crystal	symmetry	system	theory	remark	result	measured
NaBaAgSnSe4	I-4	(100) surface plane, film thickness 7.4 Å	PET-MAD-S 1.6 (machine-learned potential)	-	γ_surf 0.27 J m-2	-
pyroxene-type BiGaO3	-	(001) surface plane, film thickness 9.9 Å	HSE	-	γ_surf 1.33 J m-2	-
Ir3Pt	I4/mmm	(100) surface plane, film thickness 3.8 Å	r²SCAN+SOC	doubtful: it includes the strain energy of another functional's geometry	γ_surf 2.70 J m-2	-
Si8P7N	Cm	-	HSE	-	strong-absorption edge at α = 10 × 10⁴ cm⁻¹ 2.287 eV; reflectance R at λ = 589 nm 32.88 %; index of refraction at 589 nm 3.667; extinction coefficient κ (λ = 589 nm) 0.268; index of refraction at 193 nm 2.430; extinction coefficient κ (λ = 193 nm) 2.641	-
NbMo5	C2/m	(010) surface plane, film thickness 4.5 Å	HSE03	-	calculated E_gap 0.00 eV	-
Au3In5Sb	Imm2	-	WC	doubtful: it includes the strain energy of another functional's geometry	enthalpy of formation -0.22 eV/atom	-
BaCaPb	Pnma	In substituting for Pb, 1 in 8	vdW-DF-cx	doubtful	total spin magnetic moment of the cell 0.214 μ_B; largest local magnetic moment (spin contribution) 0.087 μ_B	-
CaMo2O4	Imma	V substituting for Mo, 1 in 8	HSE	-	total spin magnetic moment of the cell 1 μ_B; largest local magnetic moment (spin contribution) 1.788 μ_B	-
NbBr2I2	Immm	I-site Te (site 1 of 2), 1-in-16 replacement	HSE06+SOC	-	calculated largest gap near E_F 1.264 eV; calculated ε(lowest unoccupied) − ε(highest occupied) 1.264 eV; total spin magnetic moment of the cell 0.985 μ_B; largest local magnetic moment (spin contribution) 0.429 μ_B; max. abs. orbital moment on a single atom 0.006 μ_B	-
SrTcO3	C2/m	(100) surface, 12.2 Å film	r²SCAN+rVV10	-	calculated E_gap 0.64 eV	-
Cu2SnTe3	Imm2	Cu-site Hg, 1-in-10 replacement	HSE	doubtful: it includes the strain energy of another functional's geometry	energy of substitution 0.58 eV	-
IrO2 (iridium oxide)	Pa-3	-	DFT-LDA	-	N(E) within ~0.4 eV of E_F 0.614 states/eV per atom	-
YNi2Sb2	P4/nmm	(100) surface, 6.5 Å film	HSE	-	calculated E_gap 0.00 eV	-
InSb (indium antimonide)	P42/mnm	(100) surface plane, film thickness 11.9 Å	HSE	-	E_vac − E_VBM 5.00 eV	InSb (F-43m): ionisation energy = 4.77 eV
Ba2InGa3O8	R-3m	-	DFT-LDA	doubtful: it includes the strain energy of another functional's geometry	enthalpy of formation -2.19 eV/atom	-
PtNi3Si2	P4mm	neutral Ni vacancy (13-fold site), 24-atom cell	WC	-	N(E) within ~0.4 eV of E_F 0.273 states/eV per atom	-